tetragonal TiTaN2 [I41/amd], migration of the In interstitial, atomically ordered alloy; RPBE on r2SCAN geometries (remark: not checked against measurements); E_m along [100]: 1.73 eV; barrier to long-range 3D migration: 2.11 eV; transition-state solution energy of In, highest saddle, vs. elemental bulk In: 13.93 eV; ΔE (true interstitial − most stable form, on a host atom's site): 0.32 eV; E_m for the direct interstitial mechanism, solute never residing on a host site: 1.84 eV
hexagonal vanadium nitride [P-6m2], migration of the Mo interstitial; HSE06 on r2SCAN geometries (remark: not checked against measurements; a lower path may be missing; a hybrid on so coarse a k-mesh is unreliable in a metal); migration energy in the (001) plane: 2.76 eV
MgO [Fm-3m], He migration by the interstitial mechanism, path: the lowest for long-range travel, charge 0; PBEsol (remark: not checked against measurements); migration barrier E_m: 0.76 eV; volume of migration, defined as +∂E_m/∂p: 3.3 Å3; lowest slope of migration energy vs. tensile biaxial strain in the (001) plane among hop orientations: -188 meV/%; highest slope of migration energy vs. tensile biaxial strain in the (001) plane among hop orientations: 27 meV/%; minimum strain derivative of the migration barrier over orientations, uniaxial stress along [110] (tensile strain positive): -125 meV/%; (∂E_m/∂ε)_max over orientations, uniaxial stress along [110], tension positive: 12 meV/%
diffusion of the pair of substitutional Ti and a vacancy on Ni sites along the Σ9 (221)[1-10] symmetric tilt grain boundary in CsCl-type NiAl; r2SCAN (remark: not checked against measurements; a path might leave an antisite behind; a lower path may exist); activation energy for migration along [1-10]: 2.44 eV; activation energy for migration along [11-4]: 3.23 eV; lowest activation energy for migration along the boundary minus that in the bulk: -0.43 eV; migration barrier in the easiest direction minus the bulk's, plus the segregation energy: -1.74 eV
tetragonal tungsten disilicide [I4/mmm], vacancy-mediated Sc diffusion, substitutional on the W site, paired with V_W; r2SCAN (remark: not checked against measurements; an upper bound; activation energies built on it missed their lab check); migration energy in the (001) plane: 6.89 eV; upper bound on the 3D migration barrier: 9.76 eV; highest saddle-point energy for solute jumps, relative to the most stable solute–vacancy pair: 3.94 eV
diffusion of the Ti self-interstitial along the Σ13 (510)[001] symmetric tilt grain boundary in rock-salt TiN; r2SCAN (remark: not checked against measurements; may depend on the cell's width); activation energy for migration along [1-50]: 5.79 eV; lowest activation energy for migration along the boundary minus that in the bulk: 0.68 eV; migration barrier in the easiest direction minus the bulk's, plus the segregation energy: -8.34 eV
RuSi [Pm-3m], Mo migration by the vacancy mechanism, on Si's site, paired with a vacancy of Si; r2SCAN (remark: not checked against measurements; an upper bound; activation energies built on it missed their lab check); barrier to long-range 3D migration: 3.26 eV; highest saddle-point energy for solute jumps, relative to the most stable solute–vacancy pair: 2.49 eV
V2N [P-31m], K migration by the vacancy mechanism, on V's site, paired with a vacancy of V; r2SCAN (remark: not checked against measurements; activation energies built on it missed their lab check); migration energy in the (001) plane: 4.55 eV; upper bound on the 3D migration barrier: 4.75 eV; highest saddle-point energy for solute jumps, relative to the most stable solute–vacancy pair: 4.50 eV
diffusion of the Cu vacancy along the coincidence interface of Al-terminated θ-CuAl2(001) with two sheets of graphene, matched at 3:20 surface cells, rotated by 15°, graphene strained by 3.5% and -0.4%; r2SCAN+rVV10 (remark: the same calculation in r2SCAN missed its lab check; an idealized interface); activation energy for migration along [010]: 0.66 eV; activation energy for migration along [-100]: 0.66 eV; lowest activation energy for migration along the boundary minus that in the bulk: -0.18 eV; migration barrier in the easiest direction minus the bulk's, plus the segregation energy: -0.04 eV
diffusion of the pair of substitutional Cl and a vacancy on Ni sites in bulk MnP-type NiSi; r2SCAN (remark: not checked against measurements; the defect's lowest form includes an antisite, and might come apart); migration activation energy: 2.32 eV
Ta2C [P-3m1], Zr migration by the vacancy mechanism, on Ta's site, paired with a vacancy of Ta; RPBE on r2SCAN geometries (remark: not checked against measurements; activation energies built on it missed their lab check); migration energy in the (001) plane: 3.44 eV; upper bound on the 3D migration barrier: 5.84 eV; highest saddle-point energy for solute jumps, relative to the most stable solute–vacancy pair: 3.44 eV
orthorhombic dinickel silicide [Pnma], migration of the vanadium interstitial, cell setting with b < a < c; RPBE on r2SCAN geometries (remark: not checked against measurements); E_m along [010]: 1.09 eV; barrier to long-range 3D migration: 1.43 eV; transition-state solution energy of V, highest saddle, vs. elemental bulk V: 4.16 eV
tetragonal niobium trialuminide [I4/mmm], vacancy-mediated Hf diffusion, substitutional on the Al site, paired with V_Al; RPBE on r2SCAN geometries (remark: not checked against measurements; an upper bound; activation energies built on it missed their lab check); migration energy in the (001) plane: 1.20 eV; upper bound on the 3D migration barrier: 1.61 eV; highest saddle-point energy for solute jumps, relative to the most stable solute–vacancy pair: 0.46 eV
diffusion of the interstitial C in bulk fluorite CoSi2; r2SCAN (remark: not checked against measurements; the defect's lowest form includes an antisite, and might come apart; some host atoms leave their sites in the lowest form); migration activation energy: 1.52 eV
Ti2AlC [P63/mmc], W migration by the vacancy mechanism, starting from W on Al's site and a vacancy of Al, whose lowest pair has W moved to Ti's site; PBEsol on r2SCAN geometries (remark: not checked against measurements; activation energies built on it missed their lab check); migration energy in the (001) plane: 1.38 eV; highest saddle-point energy for solute jumps, relative to the most stable solute–vacancy pair: 1.33 eV
Pd2Si [P-62m], Ti migration by the vacancy mechanism, on Pd's site, paired with a vacancy of Pd; RPBE on r2SCAN geometries (remark: not checked against measurements; activation energies built on it missed their lab check); migration energy in the (001) plane: 1.26 eV; highest saddle-point energy for solute jumps, relative to the most stable solute–vacancy pair: 1.26 eV